## CaCdZnSb2 (calcium cadmium zinc antimonide) [P3m1, trigonal]
PBE results
remark: doubtful
density of electronic states g(E) within roughly 0.2 eV on either side of the Fermi level: 0.035 states/eV per atom

## Ti3NiSi4 (titanium nickel silicide) [Pm, monoclinic]
PBE results
density of electronic states g(E) within roughly 0.2 eV on either side of the Fermi level: 0.483 states/eV per atom

## Ce2BiO2 (cerium bismuth oxide) [I4/mmm, tetragonal], -1.5% biaxial strain in the (100) plane
PBEsol results
density of electronic states g(E) within roughly 0.2 eV on either side of the Fermi level: 1.933 states/eV per atom
degree of spin polarisation around EF: 90.89 %
maximum site-projected spin moment: 0.535 Bohr magnetons
strain-induced change in total energy: 4.316 meV/atom
half-trace of the in-plane stress tensor (compression negative): -2.218 GPa

## TaSe2, sheet, -1% biaxial strain in its plane
r²SCAN results
density of electronic states g(E) within roughly 0.2 eV on either side of the Fermi level: 0.763 states/eV per atom
strain-induced change in total energy: 3.264 meV/atom
mean in-plane stress (σxx + σyy)/2 (negative in compression): -1.484 N/m

## V2W3C2N3 [Pm], +3% biaxial strain in the (001) plane
PBEsol results
density of electronic states g(E) within roughly 0.2 eV on either side of the Fermi level: 0.228 states/eV per atom

## rock-salt vanadium carbide [Fm-3m, cubic]
PW91 results
density of electronic states g(E) within roughly 0.2 eV on either side of the Fermi level: 0.571 states/eV per atom
Fermi velocity averaged over the Fermi surface: 4.624 10⁵ m/s

## intermetallic HfVMn [Imma, orthorhombic]
PBEsol results
density of electronic states g(E) within roughly 0.2 eV on either side of the Fermi level: 0.673 states/eV per atom

## intermetallic RuNiCuAl2 [I4mm, tetragonal], on the lattice of RuNiAgAl2
PBE results
density of electronic states g(E) within roughly 0.2 eV on either side of the Fermi level: 0.568 states/eV per atom

## B2 NiZn
r²SCAN results
density of electronic states g(E) within roughly 0.2 eV on either side of the Fermi level: 0.565 states/eV per atom
Fermi velocity averaged over the Fermi surface: 4.547 10⁵ m/s

## LaFe2P2 (lanthanum iron phosphide) [I4/mmm, tetragonal]
r²SCAN results
density of electronic states g(E) within roughly 0.2 eV on either side of the Fermi level: 0.680 states/eV per atom

## dimolybdenum nitride [R-3m, rhombohedral], +3.38% shear strain between [0001] and [1-100]
RPBE results
density of electronic states g(E) within roughly 0.2 eV on either side of the Fermi level: 0.563 states/eV per atom
Fermi velocity averaged over the Fermi surface: 4.100 10⁵ m/s

## ordered Zn0.5Cd0.5WO3 [R32, rhombohedral], -4.5% biaxial strain in the (0001) plane, other dimensions held
PBEsol results
density of electronic states g(E) within roughly 0.2 eV on either side of the Fermi level: 0.354 states/eV per atom
half-trace of the in-plane stress tensor (compression negative): -33.18 GPa

## AuGaTe2 (gold gallium telluride) [P-3m1, trigonal]
optB88-vdW results
density of electronic states g(E) within roughly 0.2 eV on either side of the Fermi level: 0.529 states/eV per atom
Fermi velocity averaged over the Fermi surface: 6.487 10⁵ m/s

## Co2PAs [Pmc21]
PBEsol results
density of electronic states g(E) within roughly 0.2 eV on either side of the Fermi level: 0.556 states/eV per atom

## dhcp aluminum
rev-vdW-DF2 results
density of electronic states g(E) within roughly 0.2 eV on either side of the Fermi level: 0.408 states/eV per atom

## Bi2RuFeO6 (bismuth ruthenium iron oxide) [R3, rhombohedral]
PBE results
density of electronic states g(E) within roughly 0.2 eV on either side of the Fermi level: 0.664 states/eV per atom
degree of spin polarisation around EF: -1.02 %
maximum site-projected spin moment: 3.681 Bohr magnetons

## TaSi2CGe2 [P3m1, trigonal]
PBEsol results
density of electronic states g(E) within roughly 0.2 eV on either side of the Fermi level: 0.346 states/eV per atom

## face-centered cubic platinum
vdW-DF-cx results
density of electronic states g(E) within roughly 0.2 eV on either side of the Fermi level: 1.823 states/eV per atom
Fermi velocity averaged over the Fermi surface: 4.195 10⁵ m/s
G_VRH: 56.26 GPa
Young's modulus E in the Hill approximation: 158.1 GPa
elastic tensor component C11: 323.3 GPa
elastic tensor component C12: 254.9 GPa
experiment: shear modulus = 61 GPa (fcc, commercial purity), Young's modulus = 169 GPa (fcc, 293 K, dynamic), C11 = 347 GPa (fcc), C12 = 251 GPa (cubic, single crystal, 298 K)

## ordered Hf0.5Ti0.5Ge [Pmma, orthorhombic]
PBEsol results
density of electronic states g(E) within roughly 0.2 eV on either side of the Fermi level: 0.491 states/eV per atom

## CoCrS2Cl2, sheet
PBEsol+U results
remark: doubtful
density of electronic states g(E) within roughly 0.2 eV on either side of the Fermi level: 0.257 states/eV per atom
degree of spin polarisation around EF: 99.66 %

## Ga2BiBr (gallium bismuth bromide) [P-6m2, hexagonal]
optB88-vdW results
density of electronic states g(E) within roughly 0.2 eV on either side of the Fermi level: 0.257 states/eV per atom

## aluminum antimonide [Pmmn, orthorhombic], +0.8% biaxial strain in the (100) plane
WC results
density of electronic states g(E) within roughly 0.2 eV on either side of the Fermi level: 0.502 states/eV per atom
Fermi velocity averaged over the Fermi surface: 7.286 10⁵ m/s

## TaNbTe5 [Pm], at 8 GPa
SCAN results
remark: doubtful
density of electronic states g(E) within roughly 0.2 eV on either side of the Fermi level: 0.580 states/eV per atom

## FeB-type MnB [Pnma]
LDA results
density of electronic states g(E) within roughly 0.2 eV on either side of the Fermi level: 0.492 states/eV per atom
degree of spin polarisation around EF: 29.64 %
maximum site-projected spin moment: 1.914 Bohr magnetons

## IrPt3Si4 (iridium platinum silicide) [Pm, monoclinic], -3% uniaxial strain along [001]
LAK results
density of electronic states g(E) within roughly 0.2 eV on either side of the Fermi level: 0.194 states/eV per atom

## CuInOS [Pmm2, orthorhombic], on the lattice of NaInOS
r²SCAN results
density of electronic states g(E) within roughly 0.2 eV on either side of the Fermi level: 0.231 states/eV per atom
Fermi velocity averaged over the Fermi surface: 2.465 10⁵ m/s

## intermetallic ZrCd2 [Fd-3m, cubic]
r²SCAN results
density of electronic states g(E) within roughly 0.2 eV on either side of the Fermi level: 1.255 states/eV per atom

## Al4PbSi (aluminum lead silicide) [R3m, rhombohedral]
PBEsol results
density of electronic states g(E) within roughly 0.2 eV on either side of the Fermi level: 0.421 states/eV per atom

## HfV3N4 (hafnium vanadium nitride) [P4/mmm, tetragonal], on the lattice of HfTi3N4
optB88-vdW results
remark: doubtful
density of electronic states g(E) within roughly 0.2 eV on either side of the Fermi level: 0.890 states/eV per atom
degree of spin polarisation around EF: 21.71 %
maximum site-projected spin moment: 0.880 Bohr magnetons

## ZnGeSn2N4 [I-4]
PBEsol results
density of electronic states g(E) within roughly 0.2 eV on either side of the Fermi level: 0.155 states/eV per atom

## BiVSe4 (bismuth vanadium selenide) [P-6m2, hexagonal]
PBE results
density of electronic states g(E) within roughly 0.2 eV on either side of the Fermi level: 0.561 states/eV per atom
degree of spin polarisation around EF: -8.52 %
maximum site-projected spin moment: 1.041 Bohr magnetons

## intermetallic NiAg2In [P3m1, trigonal], at 8 GPa
LDA results
density of electronic states g(E) within roughly 0.2 eV on either side of the Fermi level: 0.501 states/eV per atom
Fermi velocity averaged over the Fermi surface: 5.699 10⁵ m/s